DFT results

orthorhombic CDA
functional: r²SCAN
hole mass (along b): 8.4 m_e
hole mass (along c): 13 m_e
hole mass (along a): 29 m_e

TlCu2TcCl8 (P-1)
functional: r2SCAN+rVV10
hole mass (at 16° from [10−1]): 3.1 m_e
hole mass (at 15° from a): 8.6 m_e

Pt2TeSe3 (C2/m)
functional: r2SCAN+rVV10
hole mass (at 18° from a): 0.48 m_e
hole mass (at 18° from the normal to the ab plane): 1.3 m_e
hole mass (along b): 1.4 m_e

C30H24MnN4O8 (P-1)
functional: r2SCAN+rVV10
hole mass (along [011]): 16 m_e